Computed values

Compound & System & Functional & Remark & Result \\
\hline
a-HfO2/crystalline W3ZrN4 interface, with 4.5 interfacial O atoms per nm² & - & r²SCAN with HSE06 band edges & a learned potential made the glass; doubtful & hole barrier 3.411 eV \\
La0.5Y0.5Al0.75Sc0.25O3/Na0.5Ag0.5TaO3 heterostructure, (001) orientation, at the in-plane lattice constant of Na0.5Ag0.5TaO3 & - & a dielectric-dependent hybrid+SOC & this method failed a lab check: barrier for electrons & electron barrier from the first layer into the second -2.685 eV \\
tetragonal ZnSnP2(100) on cubic InP(100), coincidence cell 2 & - & r²SCAN+rVV10 & not checked against measurements & valence offset (film less substrate) 0.22 eV; conduction offset (film less substrate) 0.46 eV \\
Ge in Pt at 650 K & - & r²SCAN & - & segregation energy at the deepest site -1.147 eV; volume added per dissolved atom -0.633 Å³ \\
cubic CuBr(110) on tetragonal InGaP2(100) [zincblende (110)] & - & r²SCAN+rVV10 & not checked against measurements & valence offset (film less substrate) 0.49 eV; conduction offset (film less substrate) -0.02 eV \\
ZnO(000-1)/AuCu interface & - & r²SCAN with HSE06 band edges & this method failed its lab check & electron barrier 0.33 eV; hole barrier 2.17 eV \\
cubic ScPt3(111) deposited on hexagonal TaS2(0001) & - & r²SCAN+rVV10 & - & work of separation 2.21 J/m²; shortest distance across 2.37 Å; contact potential -1.29 eV \\
two-layer Pb3As2Te6 slab & - & r²SCAN+rVV10 & - & normal stiffness 26.7 GPa/nm; shear stiffness 17.3 GPa/nm; gap between the layers' outermost nuclei 2.711 Å \\
film of a-Ta0.9La0.1O2.4 on GaSb & - & r²SCAN & a learned potential made the glass; this method failed its lab check & insulator density 7.070 g/cm³; insulator's optical permittivity 4.065 \\
film of a-Ti0.6Nb0.4O2.2 on 4H-SiC & - & r²SCAN & a learned potential made the glass & insulator density 3.293 g/cm³; insulator's optical permittivity 4.030 \\
D0a TaNi3(010) deposited on rhombohedral InSe(0001) & - & r²SCAN+rVV10 & this method failed a lab check: work of separation & work of separation 1.42 J/m² \\
rhombohedral ZnTiO3(0001) deposited on trigonal ZrS2(0001) & - & r²SCAN+rVV10 & - & work of separation 0.49 J/m²; shortest distance across 2.51 Å; interface dipole 0.46 eV \\
film of a-Ta0.6Al0.4O2.1 on Si & - & dielectric-dependent PBE0 & a learned potential made the glass; this method failed its lab check & computed insulator gap 6.366 eV \\
NiSi(100)/Si(111) interface with B substituted for Si & sheet concentration of 1.3×10¹⁴ atoms/cm² & HSE & a nearly equal site gives another shift; an idealized interface; the same calculation in r2SCAN failed its lab check & electron barrier 0.54 eV; hole barrier 0.61 eV \\
tetragonal InGaP2(100) [zincblende (110)] on tetragonal RuIn3(101) & - & r²SCAN+rVV10 with HSE06 band edges & - & valence offset (film less substrate) -0.38 eV; conduction offset (film less substrate) 0.84 eV \\
monoclinic LaNbO4(22-1) on rhombohedral InSe(0001) & - & r²SCAN+rVV10 with HSE06 band edges & - & valence offset (film less substrate) -2.16 eV; conduction offset (film less substrate) 1.98 eV \\